Computed values

Crystal  Theory  Remark  Valence offset (film less substrate) [eV]  Conduction offset (film less substrate) [eV]
rhombohedral KTbS2(10-14)/tetragonal Cs2HgO2(110)  r2SCAN+rVV10 with HSE06 band edges  4f levels left out  1.30  1.03